Computed values

vdW-DF2 gives lutetium indium oxide (Lu₆In₂O) in Fm3̄m, cubic an average volume per atom of 24.9 A^3/atom. r²SCAN predicts that In2Ga3N3As2 in R3m has an average volume per atom of 17.3 A^3/atom.